First-principles data

Calculations on Co4IrTa in F-43m with r²SCAN (remark: doubtful) yield an E_f of -0.22 eV per atom.

Calculations on beta-SeSn (biaxially strained by +3% in the (001) plane) with AK13 yield a computed minimum direct band gap of 1.138 eV. In experiments on unstrained SeSn (Pnma), the smallest direct gap is 1.3 eV.

Calculations on AgAlGe2La in I-4m2 with PBEsol+D3 yield an E_f of -0.54 eV per atom.

Calculations on B2MoO6Sn in R-3 with MACE-MPA-0 (machine-learned potential) yield a cell volume per atom of 11.9 Å³ per atom.